At the HISS level, a scandium-for-aluminum substitution (ScAl) in cubic PdAl2 in Fm-3m (substituted fraction x = 1/16) shows a N(E) within ~0.4 eV of E_F of 0.334 states/eV per atom.